Simulation summary

* grain-boundary diffusion of H along the (10-13)[1-210] symmetric tilt boundary of hcp Ru: PBEsol (remark: the same calculation in r2SCAN missed its lab check) E(substitutional H) − E(most stable H state there) 1.97 eV, E(H_i) − E(most stable H state there) 0.00 eV